Calculated properties

La2NiZnO6 in C2/m, monoclinic by PBEsol+SOC → CBM effective mass 1.19 m_0
SeS in P1, triclinic, ε_biax = +1% in the (001) plane by PBEsol+D3(BJ) → CBM effective mass 0.86 m_0
Ba2ScBiPb2O9 in Cmmm, orthorhombic, with the lattice vectors of Ba2ScBiTi2O9 by optB88-vdW → CBM effective mass 0.43 m_0
COTe in R3m, rhombohedral, uniaxial strain ∥ [11-20]: +2%, transverse dimensions constant by TASK (remark: doubtful) → CBM effective mass 1.77 m_0
AuTlBr4 in C2/m by DFT (LDA) → CBM effective mass 0.65 m_0
ordered Sr0.5Ca0.5SnO3 in P4/mmm, tetragonal by SCAN+rVV10 → CBM effective mass 0.23 m_0
SbAs3Te6 in P2_1/m, monoclinic, +3.6% biaxial strain in (001), no Poisson relaxation by DFT-r2SCAN → CBM effective mass 0.19 m_0
COS in R3m, rhombohedral by r²SCAN+D3(BJ) → CBM effective mass 1.65 m_0